{"formula": "CH2N(CH2)NH2 adsorbed on Ir(111)", "xc": "RPBE//rev-vdW-DF2", "remark": "the same calculation in rev-vdW-DF2 missed its lab check", "reaction energy to form it from the gases CH4, NH3 and H2 [eV]": 3.74}